Simulation summary

We ran RPBE + dilute-defect thermodynamics on a Mo antisite on the Al site (MoAl) in monoclinic Al8Mo3 in C2/m (the 4i Al position whose shortest interatomic distance is 2.55 Å, to Mo, lattice parameter β = 101°) (remark: not checked against measurements) and found that its effective formation energy at low temperature (stoichiometric crystal) is 1.92 eV.

When a Ti vacancy (VTi) in hexagonal Ti5Si3 in P63/mcm (6g Wyckoff site of Ti) is calculated with r2SCAN + dilute-defect thermodynamics (remark: not checked against measurements), the effective formation energy at low temperature (stoichiometric crystal) is 3.47 eV.